Computed values

We ran r²SCAN on orthorhombic Sr₂ReO₃N [Immm] and found that its width of the clear window above the lowest plasmon is 0.20 eV, its width of the hyperbolic range of photon energy is 1.84 eV, its chroma C* is 50, its lightness L* is 54, its redness a* is 49 and its yellowness b* is 12.